Li3MgRh4Zn4 [Cm] / PBEsol / density of states within about 0.4 eV of the Fermi level 0.499 states/eV per atom / energy of mixing from MgRhZn and LiRhZn in the Amm2 structure 15.16 meV/atom